Computed values

cobalt [Fm-3m], diffusion of interstitial He, FM, at the highest saddle point for 3D diffusion, He coordinated by 6 Co
functional: RPBE
shortest He-Co distance: 1.77 Å
distance of He from the nearest ideal Co site: 1.52 Å
length of He's hop: 1.31 Å